Simulation summary

Q: What does r²SCAN give for Ba3In2O6 (I4/mmm) (biaxially strained by +2% in the (110) plane)?
A: The ε(0) is 25.8.

Q: What does r²SCAN give for 2H-ScCuO2 (P63/mmc) (-2% uniaxial strain along [0001])?
A: The ε(0) is 12.4.

Task: estimate the LDA result for half-Heusler HfRhSb (F-43m).
Answer: ε(0) 21.3

Q: What does r²SCAN give for ZnHOF (Pmn2_1)?
A: The ε(0) is 9.1.